{"compound": "MgTaNi2", "space_group": "P4/mmm", "method": "HSE06 hybrid DFT", "calculated E_gap [eV]": 0.00}
{"compound": "Zn₄SeS₃F₄", "space_group": "P1", "method": "r²SCAN+D3(BJ)", "remark": "doubtful: it includes the strain energy of another functional's geometry", "excess enthalpy over a mechanical mixture of C2 ZnSeF and C2 ZnSF [meV/atom]": 1.737}
{"compound": "BaMgPd₂Al₂", "space_group": "P3̄m1", "method": "HISS+SOC", "density of electronic states g(E) within roughly 0.2 eV on either side of the Fermi level [states/eV per atom]": 0.458}
{"compound": "H₂InI₅", "space_group": "P1", "method": "r²SCAN+D3(BJ)", "remark": "without LO-TO splitting", "ω_max(Γ) [cm^-1]": 2040}
{"compound": "NbMoCr₂C₂", "space_group": "P4mm", "method": "DFT (PBEsol)", "atomic volume [Å3/atom]": 11.0}
{"compound": "D019 Ni₃Sn", "method": "r2SCAN meta-GGA", "density of electronic states g(E) within roughly 0.2 eV on either side of the Fermi level [states/eV per atom]": 0.567}
{"compound": "Sc4InYN6", "space_group": "C2/m", "method": "DFT (PBEsol)", "remark": "without LO-TO splitting", "ω_max(Γ) [cm^-1]": 614}
{"compound": "TaWGe", "space_group": "P4/nmm", "method": "WC", "density of electronic states g(E) within roughly 0.2 eV on either side of the Fermi level [states/eV per atom]": 0.682}
{"compound": "monoclinic BaBiO3", "space_group": "C2/m", "system": "+1% biaxial strain in the (001) plane", "method": "HSE12s", "calculated E_gap [eV]": 1.03}
{"compound": "Mg2Si", "space_group": "Fm-3m", "system": "-1.2% uniaxial strain along [001]", "expt.": "unstrained Mg2Si (cubic, Fm-3m): band gap = 0.77 eV", "method": "r2SCAN meta-GGA", "calculated E_gap [eV]": 0.35}
{"compound": "Ca₃InO", "space_group": "Pm3̄m", "method": "r2SCAN meta-GGA", "frequency of the lowest Γ-point optical mode (negative values denote imaginary frequencies) [cm^-1]": 111.1}
{"compound": "Ga₄AlBN₆", "space_group": "R3", "system": "at a pressure of 8 GPa", "method": "DFT-LDA", "atomic volume [Å3/atom]": 9.7}